DFT results

| Compound | Space group | System | Method | Remark | Result |
|---|---|---|---|---|---|
| HfNbSi2C4 | P3m1 | -1.5% biaxial strain in the (0001) plane | DFT (r2SCAN) | - | density of states within about 0.2 eV of the Fermi energy 0.371 states/eV per atom; strain energy 6.619 meV/atom; average in-plane stress (tensile positive) -5.692 GPa |
| SrMgZnGa2 | I-4m2 | - | optB88-vdW | - | bulk elastic modulus 49 GPa |
| CsBi<sub>2</sub>F<sub>7</sub> | Cmmm | uniaxially strained by +1.5% along [001] | SOGGA | - | average volume per atom 20 A^3/atom |
| Nb2CuC | P63/mmc | - | SevenNet-l3i5 (machine-learned potential) | - | lowest optical phonon frequency at Γ (imaginary shown as negative) 67.01 cm-1 |
| Cs<sub>3</sub>H<sub>2</sub>F | Immm | biaxially strained by +1.5% in the (001) plane, cell otherwise fixed | DFT (r2SCAN) | - | average nearest-neighbor distance ⟨d<sub>NN</sub>⟩ 3.095 Å; shortest center-to-vertex distance in the Cs coordination polyhedron 3.043 Å; longest Cs bond length in the first coordination shell 3.226 Å |
| D022 TaPd<sub>3</sub> | - | - | DFT (PBEsol) | - | basal-plane ρλ 13.99 10⁻¹⁶ Ω m²; bulk resistivity × MFP, c direction 16.99 10⁻¹⁶ Ω m² |
| Sc4InN2S | P-6m2 | - | DFT (r2SCAN) | - | density ρ 4.665 g/cc; average nearest-neighbor distance ⟨d<sub>NN</sub>⟩ 2.409 Å; unit-cell edge length a 3.319 Å; c lattice constant 13.24 Å; mean N-site bond distance (CN = 6) 2.257 Å |
| In<sub>2</sub>Ga<sub>4</sub>PAs<sub>5</sub> | Pmm2 | uniaxially strained by -1.2% along [001] | DFT (r2SCAN) | - | strain energy 0.821 meV/atom; uniaxial stress (+ tensile, − compressive) -0.894 GPa |
| CdSbO<sub>2</sub>Cl | P2<sub>1</sub>/m | - | r²SCAN+D4 | without LO-TO splitting | maximum zone-center phonon frequency (no LO-TO splitting) 620 cm-1 |
| Hf2NbRh6Zn3 | Immm | -2.25% uniaxial strain along [010], other dimensions held | MACE-MPA-0 (machine-learned potential) | - | strain energy 5.359 meV/atom; uniaxial stress (+ tensile, − compressive) -5.275 GPa |
| Zn5Cu3 | P4/mmm | - | DFT (r2SCAN) | - | density ρ 8.383 g/cc; average nearest-neighbor distance ⟨d<sub>NN</sub>⟩ 2.528 Å; unit-cell edge length a 2.862 Å; c lattice constant 12.52 Å; mean Zn-site bond distance (CN = 12) 2.672 Å |
| Pb<sub>4</sub>SnS<sub>4</sub>Se | R-3m | (0001) in-plane biaxial strain of +2% | hybrid DFT (HSE06) | - | calculated bandgap 0.4 eV |
| ordered WSi<sub>0.5</sub>Ge<sub>1.5</sub> | Amm2 | - | hybrid DFT (HSE06) | without LO-TO splitting | maximum zone-center phonon frequency (no LO-TO splitting) 362 cm-1 |
| Cu<sub>2</sub>PS<sub>4</sub> | I-42m | - | DFT (PBEsol) | - | bulk resistivity at room temperature 118 μΩ·cm |
| Al<sub>3</sub>BNP<sub>3</sub> | Cm | - | DFT (r2SCAN) | - | lowest optical phonon frequency at Γ (imaginary shown as negative) 120.7 cm-1 |
| K2TeBr4I2 | I4/m | +3% biaxial strain in the (001) plane, other dimensions held | DFT (PBEsol) | without LO-TO splitting | maximum zone-center phonon frequency (no LO-TO splitting) 179 cm-1 |
| HfIr<sub>2</sub>Ga | I4/mmm | (001) in-plane biaxial strain of -2.4% | vdW-DF-cx | without LO-TO splitting | maximum zone-center phonon frequency (no LO-TO splitting) 221 cm-1 |
| BaRh<sub>2</sub>In | R-3m | - | DFT (PBEsol) | - | bulk resistivity at room temperature 49 μΩ·cm |
| Hg<sub>3</sub>S<sub>2</sub>Se | Pmn2<sub>1</sub> | - | DFT (PBEsol) | - | lowest optical phonon frequency at Γ (imaginary shown as negative) 18.94 cm-1; lattice thermal conductivity at room temperature, averaged over x, y and z 0.871 W/(m K); average lattice thermal conductivity of the isotopically pure crystal at room temperature 0.873 W/(m K) |
| PbGe<sub>2</sub>F<sub>6</sub> | C2/m | - | DFT (r2SCAN) | without LO-TO splitting | maximum zone-center phonon frequency (no LO-TO splitting) 538 cm-1 |
| ordered GaP<sub>0.4</sub>As<sub>0.2</sub>Sb<sub>0.4</sub> | I-4m2 | - | DFT (PBEsol) | - | bulk elastic modulus 66 GPa |
| NaAgSe | Cmme | - | DFT (r2SCAN) | doubtful: it relaxed to a cell whose proportions differ from the given one's by over 8% | average volume per atom 27 A^3/atom |
| ScCuGa<sub>2</sub> | R-3m | - | DFT (r2SCAN) | - | ab-plane electron-phonon resistivity at room temperature 17.25 μΩ·cm; phonon-limited electrical resistivity ρ<sub>c</sub> at room temperature 23.33 μΩ·cm; dimensionless electron–phonon coupling λ<sub>el</sub>-ph 0.414; electronic MFP λ<sub>e</sub> (T = 300 K) 7.412 nm |
| CaCuPtSi2 | I-4m2 | +1.2% biaxial strain in the (001) plane | DFT (r2SCAN) | - | unit-cell edge length a 4.163 Å; c lattice constant 9.785 Å; density ρ 6.951 g/cc; average nearest-neighbor distance ⟨d<sub>NN</sub>⟩ 2.563 Å; shortest center-to-vertex distance in the Si coordination polyhedron 2.391 Å; longest Si bond length in the first coordination shell 2.428 Å |
| hcp Ru | - | uniaxially strained by +3% along [0001] | N12 | without LO-TO splitting | maximum zone-center phonon frequency (no LO-TO splitting) 214 cm-1 |
| BaGeAs<sub>2</sub>O<sub>8</sub> | C2/m | - | vdW-DF2 | - | average volume per atom 15 A^3/atom |
| ordered Cs<sub>0.5</sub>Rb<sub>0.5</sub>KSe | P4mm | - | r²SCAN+D3(BJ) | without LO-TO splitting | maximum zone-center phonon frequency (no LO-TO splitting) 156 cm-1 |
| WPtNi | P4/nmm | - | DFT (r2SCAN) | - | magnetic moment 0.3 Bohr magnetons per atom |
| CaY2Cu | P4/mmm | - | DFT (r2SCAN) | - | ab-plane electron-phonon resistivity at room temperature 56.05 μΩ·cm; phonon-limited electrical resistivity ρ<sub>c</sub> at room temperature 40.49 μΩ·cm; dimensionless electron–phonon coupling λ<sub>el</sub>-ph 0.298; electronic MFP λ<sub>e</sub> (T = 300 K) 4.779 nm |
| BeZnSe<sub>2</sub> | I-42d | - | hybrid DFT (HSE06) | - | formation energy -0.9 eV per atom |
| FeTaCSe<sub>2</sub> | P3m1 | - | BEEF-vdW | without LO-TO splitting | maximum zone-center phonon frequency (no LO-TO splitting) 610 cm-1 |
| Ba<sub>5</sub>SrTe<sub>2</sub>Se<sub>4</sub> | C2/m | - | BEEF-vdW | - | average volume per atom 39 A^3/atom |